ωB97X-D3(BJ) run on gas-phase proton-transfer reaction MoBr4 + HCl → MoBr3Cl + HBr finished: d(Mo–Cl) of the new bond in the first product = 2.22 Å, Mayer's bond order for the new molybdenum-chlorine bond in the first-listed product = 1.13, first product's Hirshfeld charge on molybdenum = 0.52 e, length of the new hydrogen–bromine bond in the second reaction product = 1.42 Å, Mayer bond order of the new H-Br bond in the second product = 0.99
TASK run on H_i in the SiO2/Si(001) interface region under −1.5% biaxial strain, amorphous SiO2 layer, 1.4 Å away from interface 1, bonded to 1 silicon when the charge is +1 and to 1 oxygen when it is -1 (remark: one site in one model; shallow levels aren't counted) finished: stable defect charge state q from VBM to CBM of Si = 1 e
DFT-r2SCAN run on amorphous In-Zn oxide (In:Zn = 2:1), O atom (bonded to 4 In; 2.81 Å from the defect) at an O vacancy (charge 0; the missing O was bonded to 3 In; nearest metals In at 1.3 Å, In at 1.7 Å, In at 3.4 Å, Zn at 3.5 Å and In at 3.5 Å) (remark: such values missed their lab check; a learned potential made the glass; the structure isn't a minimum in HSE06; it may ionize in a larger cell; includes a lasting rearrangement of the glass) finished: C_Q(¹⁷O) = 2.91 MHz, quadrupole asymmetry parameter η = 0.40
LAK ΔSCF on r2SCAN geometries run on amorphous multicomponent oxide with In, Ga and Zn cations in a mole ratio of 4:1:1, In atom (neighbours O at 2.06, 2.10, 2.14, 2.19 and 2.45 Å; nearest metal In at 3.09 Å; 2.26 Å from the defect) at an O vacancy (charge +2; the missing O was bonded to 3 In; nearest metals In at 2.3 Å, In at 2.5 Å, In at 2.8 Å, In at 3.0 Å and In at 3.1 Å) (remark: not checked against measurements; a learned potential made the glass; without the cell's charged background, about 0.2 eV higher per unit of positive charge) finished: E_B(In 3d) − ⟨E_B(In 3d, defect-free film)⟩ = 0.71 eV
DFT-r2SCAN run on a-Ga2O3, Ga atom (bonded to 5 O; 4.00 Å from the defect) at an O vacancy holding one H (charge -1; as H on metal; the missing O was bonded to 3 Ga; nearest metals Ga at 1.6 Å, Ga at 1.9 Å, Ga at 2.1 Å, Ga at 3.2 Å and Ga at 3.4 Å) (remark: not checked against measurements; a learned potential made the glass; metals trap two of the electrons; without the cell's charged background, about 0.2 eV higher per unit of positive charge; with the core hole its sign may differ) finished: initial-state contribution to the Ga 1s binding energy shift from the average over Ga atoms in the defect-free film = 0.00 eV, initial-state chemical shift of the Ga 1s XPS binding energy from the same atom's defect-free value = 0.19 eV
a collision-limit estimate on r2SCAN-D4//PBE0-D3(BJ) run on the gas-phase reaction Co(triaz)2 → Co(triaz) + triaz, triaz: 1,3-diisopropyltriazenido (remark: not checked against measurements; a ground state's spin is unsure) finished: upper limit of log10 k∞ (k∞ in s⁻¹) at 200 °C = -18.5, upper limit of log10 k∞ (k∞ in s⁻¹) at 300 °C = -11.7, upper limit of log10 k∞ (k∞ in s⁻¹) at 400 °C = -6.8
r2SCAN+rVV10 run on Si0.5Ge0.5(100)-2×1 capped with one Cl per dimer atom, etch step (*Si)GeCl3 + Cl(g) → *Si• + GeCl4(g) (Cl• breaking the last Ge-Si back bond, from the Ge side; once the site has reacted with 2 Cl2), initial bond lengths at one Ge site: Ge–Cl 2.17, 2.18, 2.19 Å, Ge–Si 2.53 Å, cell area 1.22 nm² (remark: this method missed its lab check on barriers; a lower path may exist; includes the strain of a crowded layer; one random arrangement of the alloy; semilocal DFT tends to lower or remove radicals' barriers; without the halogen atom's spin-orbit coupling) finished: E_TS relative to the separated reactants = 0.07 eV
B3LYP-D4/C-PCM run on the aqueous cleavage of the Y-O bond of YCl2(H2O)-OY(OH)2(H2O) (a cluster model of Y2O3) by F⁻, 3 further explicit waters, etchant at 1 mol/L, a path on which the metal first binds the new group (remark: this method missed its lab check; the metal has fewer neighbors than in many solids, so may react far more easily than its film; the metal may hold too few waters; ωB97M-V's barriers on metals are below measured ones; forms with a further bridge, which can be much lower, were left out) finished: rise in G at 25 °C evaluated between the same two points as the ωB97M-V barrier = 53.1 kJ mol⁻¹